clean NiSi(010) surface (indexed in Pnma with b as the shortest axis), surface Ni atom (bonded to 4 Si, and to C of the adsorbate; 0.1 Å above the adsorbate-free surface's top heavy atom) beside intact adsorbed CpH, coverage 0.89 × 10¹⁴ cm⁻² by r2SCAN ΔSCF on r2SCAN+rVV10 geometries (remark: its lab check passed, but had no case like this; the thin slab distorts; the surface is metastable, as it has a lower form) -> core-level Ni 2p3/2 binding-energy shift (relative to the substrate's own line) -0.82 eV, initial-state part of the Ni 2p3/2 shift (relative to the substrate's own line) -0.81 eV, final-state (screening) part of the Ni 2p3/2 shift (relative to the substrate's own line) -0.01 eV
gadolinium-doped Hf0.25Zr0.75O2, antipolar orthorhombic phase (Pbca), 6.25% of cation sites doped, 1.56% of oxygen sites vacant as compensation, no applied stress, one SQS realization with cell contents Zr23Hf7Gd2O63 by r2SCAN+rVV10 -> effective coordination number of Gd 6.4, mean bond length of Gd 2.293 Å, effective coordination number of Zr 6.7, mean bond length of Zr 2.148 Å, effective coordination number of Hf 6.7, mean bond length of Hf 2.130 Å
WBr4I + HI → WBr3I2 + HBr TS (protolysis, gas phase), via the spin-doublet route by ωB97X-D3(BJ) -> H-Br distance (forming bond) 1.74 Å, H-Br Mayer bond order (forming bond) 0.40
cubic boron arsenide, sulfur at the arsenic position (S_As), charge state q = 0, spin S = 1/2, defect density 1×10²⁰ cm⁻³ by HSE06 (partly with r2SCAN force constants) + T-matrix and Boltzmann transport (remark: the same calculation in r2SCAN missed its lab check; leaves out scattering by the defect's spin or reorientation; from a small supercell, whose images affect the defect strongly; the force constants are rough) -> reduction of the lattice thermal conductivity at 300 K 89 %, added thermal resistivity at 300 K 5.1 m K/kW
interstitial H near the interface of Al2O3 on cation-terminated In0.5Ga0.5As(001), 0.4 Å into the amorphous Al2O3 from interface 1, the upper cation-terminated (001) face of In0.5Ga0.5As against Al2O3, bonded to 1 O at charge +1, bonded to 1 In at charge -1 by HISS (remark: one site in one model; one charge is only metastable; the H stays a proton, with its electrons on the stack's own atoms; a charge may be bound only by the small cell; the same calculation in HSE06 missed its lab check) -> transition level above valence band of In0.5Ga0.5As (+1/0) 1.81 eV
amorphous InGaZnO4 with one O atom replaced by F, O site originally coordinated by three Zn (1.92, 1.95, 2.22 Å) and one In (2.09 Å) by HISS (remark: a learned potential made the glass; not checked against measurements; one site in one model) -> Fermi level, counted upwards from the conduction band minimum, at which the ion takes two electrons and parts into a neutral O vacancy and a distant ion (charge +1) 0.14 eV
amorphous gallium-zinc oxide (2:1 Ga:Zn), O atom (bonded to 2 Ga and 1 Zn; 3.15 Å from the defect) at an O vacancy holding one H (charge +1; as H on metal; the missing O was bonded to 2 Ga and 1 Zn; nearest metals Ga at 1.7 Å, Zn at 1.8 Å, Ga at 3.0 Å, Zn at 3.3 Å and Ga at 3.5 Å) by LAK on r2SCAN geometries (remark: such values missed their lab check; a learned potential made the glass) -> quadrupole coupling C_Q of ¹⁷O 4.44 MHz
interstitial Ag atom in a-SiC:H with 42% H, charge state +1, averaged over the lowest-energy site in each cell by r²SCAN (remark: the glass is a bond-switching model) -> net spin moment 0.0 μB
amorphous In-Ga-Zn oxide (In:Ga:Zn = 2:1:3), O atom (of a hydroxyl; neighbours Zn at 2.06 Å (which has 4 O), In at 2.17 Å (5 O), In at 2.50 Å (6 O); H at 0.985 Å; 0.98 Å from the defect) at two interstitial H from a split H2 (charge 0; as one H on metal and a hydroxyl; the metals nearest to either H are Zn at 1.7 Å, Zn at 1.8 Å, Zn at 2.2 Å, In at 2.6 Å and In at 2.8 Å) by HSE06 on r2SCAN geometries (remark: such values missed their lab check; a learned potential made the glass) -> quadrupole coupling C_Q of ¹⁷O -4.70 MHz, field-gradient asymmetry η 0.40
InAlP2 (space group P-4m2) in which Ge replaces 6.25% of the Al atoms (6.8×10²⁰ cm⁻³), long-range-ordered alloy, regularly spaced neutral dopants, constrained to the pristine r2SCAN cell, no SO coupling by r²SCAN (remark: not checked against measurements) -> shift of the valence band edge on doping (aligned at the host's cores) -0.014 eV, spectral weight kept by the valence band edge 100 %, share of the valence band edge on Ge 0.4 %, spin splitting of the valence band edge (minority minus majority) 0.016 eV, shift of the conduction band edge on doping (aligned at the host's cores) -0.020 eV, spectral weight kept by the conduction band edge 99 %
adsorbate-free Ir(111), C atom (in C4H10AlO; bonded to 3 H and C; one of 2 alike) of the adsorbed product of the step AlMe2(OiPr) → AlMe(OiPr)* + Me*, coverage 0.98 × 10¹⁴ cm⁻² by PBEsol ΔSCF on r2SCAN+rVV10 geometries (remark: its lab check passed, but had no case like this; the product may have lower forms) -> core-level C 1s binding energy (from the Fermi level, calibrated to one measured line) 284.15 eV
amorphous Ga2O3, Ga atom (bonded to 4 O; 3.23 Å from the defect) at an O vacancy with one H 3.0 Å away (charge -1; as H on metal; the missing O was bonded to 3 Ga; the metals nearest to the vacant site are Ga at 1.5 Å, Ga at 1.8 Å, Ga at 2.3 Å, Ga at 3.2 Å and Ga at 3.5 Å) by LAK on r2SCAN geometries (remark: such values missed their lab check; a learned potential made the glass; metals trap two of the electrons) -> quadrupole coupling C_Q of ⁷¹Ga -18.5 MHz
hexagonal CdSe (cadmium selenide) [P63mc], O replacing Se at the I_2 fault, (0001) plane,, 0 charge state, referenced to the corresponding site in the bulk by HSE06 on r2SCAN geometries (VASP) (remark: not checked against measurements) -> site energy (0.4 Å from the fault's middle towards the anion face, in cubic stacking) 0.028 eV, site energy (3.1 Å from the fault's middle towards the cation face, in cubic stacking) 0.027 eV, site energy (4.0 Å from the fault's middle towards the anion face, in hexagonal stacking) -0.001 eV
the reaction SiH2Cl2* → SiH2Cl* + Cl* on Si-terminated TaSi2(10-12) precovered with 7.9 CH3 per nm², 1.53 nm² cell by RPBE//rev-vdW-DF2 (remark: the surface itself rearranges; an adsorbed state may be short-lived; it may split as it lands; the layer has a lower arrangement that the search missed; the layer rearranges into a higher form than its reference, and a lower one may exist; the barrier may be far too high, as the top wasn't joined to the reactant; no saddle, as the path falls straight to the products; further bonds break past the saddle; the reactant is unbound in this method, so this means little) -> energy of the proposed path's top above the adsorbed reactant 3.13 eV
cubic PtAl2 (platinum dialuminide) [Fm-3m], chromium diffusion by exchange with a vacancy, on the Al sublattice, in a pair with one Al vacancy by PBEsol on r2SCAN geometries (remark: not checked against measurements) -> solute-vacancy binding energy (positive if they attract) -0.02 eV
cubic HfC (hafnium carbide) [Fm-3m], aluminum diffusion by exchange with a vacancy, on the Hf sublattice, in a pair with one Hf vacancy by PBEsol on r2SCAN geometries (remark: the same calculation in r2SCAN missed its lab check; a lower path may be missing) -> activation energy of diffusion at a fixed vacancy concentration 3.76 eV